Computed values

GFN1-xTB (tight binding) predicts that trigonal SnSi₅ (space group P3m1) (-1.5% biaxial strain parallel to (0001)) has a strain-induced change in total energy of 5.285 meV/atom and a mean in-plane stress σ∥ (positive = tensile) of -2.373 GPa.
r²SCAN gives tetragonal Cs₂MgH₄ (space group I4/mmm) (uniaxial strain ε = +0.8% along [100]) a strain-induced change in total energy of 0.117 meV/atom and an axial stress under uniaxial loading (tensile positive) of 0.242 GPa.